DFT results

According to r²SCAN+rVV10, RbCaCdBr₅ (space group C2/c) has an average Bader volume of Rb of 29.8 Å^3, an average Bader volume of Ca of 13.8 Å^3, an average Bader volume of Cd of 21.4 Å^3 and an average Bader volume of Br of 43.0 Å^3.
At the DFT (r2SCAN) level, YZnGe (space group P6̄m2) shows a germanium 4p occupation number per atom of 3.6 and a centroid of the occupied Ge 4p PDOS (EF = 0) of -2.89 eV.
According to DFT (r2SCAN), CaYIn2 (space group P4/mmm) has a real permittivity ε′ at 633 nm of 0.13 and an imaginary part of the dielectric constant at a wavelength of 633 nm of 26.
According to DFT (r2SCAN), Cs₂(NO₂)(NO₃) (space group Ima2) has a cesium 5p occupation number per atom of 6.0, a VBM-referenced center of mass of the occupied Cs 5p partial DOS of -7.26 eV, a nitrogen 2p occupation number per atom of 2.2, a VBM-referenced center of mass of the occupied N 2p partial DOS of -7.32 eV, an oxygen 2p occupation number per atom of 4.5 and a VBM-referenced center of mass of the occupied O 2p partial DOS of -3.92 eV.
According to r²SCAN+rVV10, C₁₆H₁₁NO (space group P1̄) has an electron effective mass at 4° from the c axis of 0.73 m0 and a conduction-band effective mass at 19° to the b direction of 16 m0.
According to DFT (r2SCAN), Ti₂Co (space group Cmcm) has a Co magnetic moment of 1.34 Bohr magnetons.
At the DFT (r2SCAN) level, Rb₂TlPuO₆ (space group I4/mmm) shows a mn* parallel to the (001) plane of 7.8 m0 and a conduction-band effective mass along c of 0.75 m0.
At the r²SCAN shifted to the HSE06 gap level, BaZrO₃ (space group I4/mcm) shows a RI (long-wavelength limit) of 2.04, a high-frequency dielectric constant of 4.16, an optical constant n at 589 nm of 2.08, an optical birefringence (λ → ∞) of 0.001, a Δn at 589 nm of 0.001 and a Vd of 36. When BaZrO3 (Pm-3m) is measured, the electronic permittivity is 4.
At the hybrid DFT (HSE06) level, Ra₃Sc₄O₉ (space group R3̄m) shows a calculated direct gap Eg^dir of 5.21 eV, a calculated electronic band gap Eg with SOC included of 4.99 eV and a calculated spin-orbit-corrected direct band-gap energy of 5.11 eV.
According to hybrid DFT (HSE06), UAmO₄ (space group R3̄m) has a calculated direct gap Eg^dir of 2.44 eV.
At the DFT (r2SCAN) level, SrZn₁₃ (space group Fm3̄c) shows a shear modulus μ of 57.7 GPa, an E of 141 GPa, a Poisson ratio (ν) of 0.22, a crystal density of 7.04 g/cm^3, a modulus of hydrostatic compression of 85.1 GPa and a universal anisotropy index (5G_V/GR + KV/KR − 6) of 0.14.
According to DFT (r2SCAN), CrFeIr₆ (space group P4/mmm) has a reflectivity at 450 nm of 70 %, a reflectivity at 550 nm of 68 %, a reflectivity at 633 nm of 68 % and a reflectivity at 650 nm of 68 %.
At the r²SCAN+U level, Fr₂NaCeBr₆ (space group Fm3̄m) shows an onset of opposite-spin states below the top of the valence band of 1.45 eV and an energy separation between the spin-up and spin-down conduction band minima of 0.88 eV.
At the DFT (r2SCAN) level, Ta2Mn3Al (space group P63/mmc) shows a tantalum 5d occupation number per atom of 4.1, a centroid of the occupied Ta 5d PDOS (EF = 0) of -2.17 eV, a manganese 3d occupation number per atom of 5.7, a centroid of the occupied Mn 3d PDOS (EF = 0) of -2.65 eV, an aluminum 3p occupation number per atom of 2.6 and a centroid of the occupied Al 3p PDOS (EF = 0) of -3.38 eV.
At the DFT (r2SCAN) level, Sr₂Pb₂HoCu₃O₈ (space group P2₁/c) shows an electron effective mass of 0.94 m0.
At the r²SCAN+U level, Mn₂CrTaO₆ (space group R3) shows a largest magnetic moment from the spin density integrated over an atomic sphere of 4.16 Bohr magnetons.